Calculated properties

| Formula | System | Method | Result |
|---|---|---|---|
| the second intermediate in the aqueous cleavage of the Si-N bond of Si(NHSiH3)2(OH)-NHSiH3 (a cluster model of silicon nitride) by water (helped by H2SO4) | 3 further explicit waters, etchant at 1 mol/L, its parts already together, associative path; at this point: adduct | B3LYP-D4/C-PCM | distance between the central Si and the leaving N 1.986 Å |
| fourth transition state in the aqueous cleavage of the Si-N bond of SiF3-NH2 (a cluster model of silicon nitride) by water | 3 further explicit waters, in pure water, associative path; at this point: Si-N breaks | B3LYP-D4/C-PCM | distance between the central Si and the leaving N 2.859 Å; imaginary-mode frequency ν_i (magnitude) 156 cm⁻¹ |
| gaseous Si(NMe2)2(OMe)⁺ | singlet, cation of: bis(dimethylamido)(methoxo)silicon | ωB97X-D3(BJ) | Si–N interatomic distance (central atom to ligand) 1.649 Å; d(Si–O) 1.578 Å; N–Si–N valence angle 123 deg; minimum bond angle θ(N–Si–O) 116 deg; θ_max(N–Si–O) 121 deg |
| gaseous Si(NMe2)3(SMe) | - | PBE0-D3(BJ) | Si-N bond distance, center to ligand 1.719 Å; Si-S bond distance, center to ligand 2.150 Å; partial charge on the central Si from IAO population analysis 1.32 e; q(Si) of the central atom from Bader analysis 3.06 e |